According to ωB97M-V/C-PCM//B3LYP-D4, the aqueous cleavage of the Si-H bond of Si(OSiH3)3-H (a cluster model of silicon's native oxide) by NH3 (3 further explicit waters, etchant at 1 mol/L, associative path) (remark: this method missed its lab check) has a Gibbs energy change ΔG for forming the prereaction complex from the separated reactants at 25 °C of 42.4 kJ mol⁻¹, a Gibbs energy of the first transition state relative to the separated reactants (Si-N forms and Si-O forms, 25 °C) of 86.0 kJ/mol, a free energy ΔG of the reaction intermediate referenced to infinitely separated reactants (adduct, 25 °C) of 73.7 kJ mol⁻¹, a G(TS2) − G(separated reactants) for Si–H cleavage with 3 H transfers at 25 °C of 140.4 kJ mol⁻¹ and a relative Gibbs energy of the post-reaction complex (25 °C, separated reactants as zero) of -35.8 kJ mol⁻¹.
According to RPBE, the metal-to-metal interface of bcc Mo(110) with an interfacial S dose of 3.6 × 10¹⁴ at/cm² (lower layer first, close-packed rows parallel) (remark: the same calculation in r2SCAN missed its lab check; an idealized interface) has a work of separation at the weakest cut of 3.65 J m-2.
According to transition-state theory on r²SCAN+rVV10, the reaction OH* + EtSH → SEt* + H2O (EtSH = ethanethiol) on amorphous HfO₂ film surface with an areal OH density of 6.7/nm² (1.19 nm² surface unit cell, gas-phase pressure of 10 Pa) (remark: this method missed its lab check on sticking probabilities; an approximate top, which may be no true saddle; one patch of a glass that a learned potential made) has an activation energy of the reaction from the adsorbed state, from the local Arrhenius slope at 250 °C of 0.29 eV, a log10 of the prefactor of the reaction from the adsorbed state in s⁻¹ at 250 °C of 12.2, a log k (base 10, k in s⁻¹) for the surface reaction from the adsorbed state at 250 °C of 9.4, a log10(k_−1/s⁻¹) for the reverse step at 250 °C of 11.2 and a log10 of the reactive sticking coefficient at 250 °C of -2.5.
At the ωB97M-V//PBE0-D3(BJ) level, the gas-phase reaction La(nPr)3 → LaH(nPr)2 + propene (remark: not checked against measurements; the saddle lies below the separated products) shows a Δ‡H at 298 K (one step) of 73.8 kJ mol⁻¹, a Gibbs free energy of activation at 298 K and 1 bar (one step) of 72 kJ mol⁻¹, a Gibbs free energy of activation at 500 K and 1 bar (one step) of 71 kJ mol⁻¹ and a Gibbs free energy of activation at 700 K and 1 bar (one step) of 69 kJ mol⁻¹.
At the r²SCAN+rVV10 level, tetragonal (P42/nmc) ZrO2 with La on 3.12% of the cation sites and Cl on 1.56% of the anion sites (stress-free, one quasi-random Zr31LaO63Cl cell) (remark: the tetragonal cell is distorted, and is tetragonal only on average) shows an effective coordination number of chlorine of 3.8 and an average bond length of Cl of 2.574 Å.
According to harmonic transition-state theory on r²SCAN+rVV10//rev-vdW-DF2, dissociation of adsorbed BBB into adsorbed B2 and an adsorbed B atom on Si-terminated PtSi(011) (axes b < a < c) (remark: the same calculation in rev-vdW-DF2 missed its lab check on barriers; the surface itself rearranges; a lower minimum than the products' lies just after the saddle) has a log10 kb (s⁻¹ per site, unit coverages) at 300 °C of 10.4.
At the ωB97X-D3(BJ) level, the gas-phase protolysis NbF5 + N2H4 → Nb(NH2NH)F4 + HF shows a Nb–F interatomic distance for the bond that reacts in the first reactant of 1.87 Å, a Mayer bond order (MBO) of the reactive Nb–F bond in the first reactant of 0.93, a Hirshfeld charge q_Nb in reactant 1 of 1.16 e, a r(H-N) for the reacting bond of reactant 2 of 1.02 Å and a H–N Mayer bond order in the second reactant (reacting bond) of 0.99.
At the PBEsol at r²SCAN's lattice level, C substituting for Si (CSi) in beta-silicon nitride (charge state -2, C1 symmetry) (remark: the defect has a further local mode, which wasn't calculated) shows an average C–N bond length over 3 bonds to the defect C of 1.500 Å.
At the ωB97X-D3(BJ) level, the insertion MoO₂Cl₂(g) + SiCl₂(g) → MoO₂(SiCl₃)Cl(g) (remark: a species has a lower, rearranged form) shows a Hirshfeld charge on Mo in the product of 0.77 e and a Hirshfeld charge on Si in the product of 0.21 e.
According to r²SCAN-D4/SMD//B3LYP-D4, the aqueous cleavage of the Si-O bond of Si(OH)F2-OSiH3 (a cluster model of SiO2) by two HF (3 further explicit waters, etchant at 1 mol/L, its parts already together, associative path) (remark: this method missed its lab check) has a Gibbs energy change ΔG for forming the prereaction complex from the separated reactants at 25 °C of 21.1 kJ mol⁻¹, a ΔG of TS1 for Si-F bond formation at 25 °C with respect to the separate reactants of 30.4 kJ mol⁻¹, a free energy of intermediate 1 (adduct) at 25 °C with respect to the separated reactants of 8.8 kJ mol⁻¹, a Gibbs energy ΔG at 25 °C of transition state 2 (2 hydrogen transfers) referenced to infinitely separated reactants of 22.4 kJ mol⁻¹, a Gibbs free energy of the second intermediate (adduct) relative to the separated reactants at 25 °C of 26.3 kJ mol⁻¹ and a Gibbs energy of the fourth transition state relative to the separated reactants (Si-F forms and H transfer, 25 °C) of 23.6 kJ/mol.
According to DD-RSH-CAM, Ag substituting for Al (AgAl) in ordered In₀.₂₅Al₀.₇₅P (P4̄3m, #215) (chemically ordered alloy) (remark: less sure for a partly filled d or f shell) has an ε(1+/0) − Ev of 0.23 eV, an Ec − ε(1+/0) of 2.32 eV, an ε(0/1−) − Ev of 0.87 eV, an Ec − ε(0/1−) of 1.68 eV, an ε(1−/2−) − Ev of 1.29 eV and an Ec − ε(1−/2−) of 1.26 eV.
According to LAK + Boltzmann transport with a constant relaxation time, SrIrGe₃ (strontium iridium germanide) (I4mm, #107) (at the r2SCAN equilibrium geometry) (remark: the same calculation in r2SCAN missed its lab check on Hall coefficients for a constant mean free path; the mean Hall coefficient's sign depends on the scattering that is assumed) has a weak-field ordinary Hall coefficient at 295 K with the magnetic field along the a axis of 1.96 ×10⁻¹⁰ m³/C, a weak-field ordinary Hall constant at 295 K for a c-axis field (positive if hole-like) of 4.59 ×10⁻¹⁰ m³/C and a low-field ordinary Hall constant at 295 K, averaged over field directions (positive if hole-like) of 2.83 ×10⁻¹⁰ m³/C.
At the r²SCAN molecular dynamics level, one impact of a neutral 14 eV Ar atom on graphite cut parallel to the (0001) plane (projectile launched 45° from the normal, aimed to miss one top-layer carbon atom by 1.26 Å and another by 0.43 Å, 0 K substrate) (remark: one trajectory, not a mean) shows a maximum depth d_max of Ar below the topmost host atom (negative above it) of -1.63 Å, a closest approach d_min of the incident particle to any C atom of 2.03 Å and a highest recoil energy among the slab's carbon atoms of 1.24 eV.
According to DD-PBE0 on HSE06 geometries, interstitial Ga in zinc-blende GaP (F-43m) (charge +2, spin 1/2, about Td symmetry, nucleus: P with 5 Ga at 2.41 to 2.46 Å, 2.41 Å from the atom with the most spin, mean of 4 alike) has an atomic spin population (Voronoi partitioning) of 0.040 electrons.
At the rev-vdW-DF2 level, Cl₂ on a (2×2)-O overlayer at fcc hollows on Ir(111), θ_O = 1/4 ML (coverage 0.98 per nm², reacted: split into 2 × Cl (on Ir), 1 Cl-Cl bond opened) (remark: not checked against measurements; other products may be lower) shows an adsorption energy with surface reaction, referenced to the gas-phase molecule (exothermic negative) of -2.91 eV.
According to binary-encounter-Bethe (BEB) theory on Hartree-Fock orbitals with an ωB97M-V threshold, gaseous SnMe(NMe2)3 (name: tris(dimethylamido)(methyl)tin) (remark: not checked against measurements) has a total ionization cross section at an incident electron energy of 50 eV of 28.1 Å², a total ionization cross section at an incident electron energy of 70 eV of 29.8 Å², a total ionization cross section at an incident electron energy of 100 eV of 29.0 Å², a total ionization cross section at an incident electron energy of 200 eV of 23.0 Å², a total ionization cross section at an incident electron energy of 500 eV of 13.4 Å² and a total ionization cross section at an incident electron energy of 1000 eV of 8.12 Å².